wurtzite magnesium telluride (P6_3mc, hexagonal) was studied in GGA-PBEsol, where its lowest optical phonon frequency at Γ (imaginary shown as negative) equals 36.47 cm⁻¹, its average high-frequency dielectric constant equals 5.596, its mean long-wavelength refractive index equals 2.366 and its n_e − n_o equals 0.026.